Simulation summary

Crystal	Space group	Theory	Phononic thermal conductivity κ_ph parallel to the crystallographic a axis at 300 K from the BTE at the r2SCAN level [W m-1 K-1]	Lattice contribution to the thermal conductivity along b at 300 K (Boltzmann transport, r2SCAN meta-GGA) [W m-1 K-1]	κ_L,c(300 K) from DFT (r2SCAN) + phonon BTE [W m-1 K-1]	Phonon mean free path at 50% cumulative lattice thermal conductivity at 300 K (BTE, r2SCAN) [nm]	Tr(κ_L)/3 of the isotopically pure material at 300 K (BTE, r2SCAN functional) [W m-1 K-1]	τ_4ph⁻¹/τ_tot⁻¹ for heat-carrying modes (r2SCAN-BTE, T = 300 K) [%]
orthorhombic NaYSiO₄	Pnma	r2SCAN meta-GGA	4.54	6.41	5.49	27.0	5.51	6.0